DFT results

Rb2Au2I5Cl [Cm], -3% biaxial strain in the (100) plane
functional: DFT (r2SCAN)
V/N: 38.1 Å^3/atom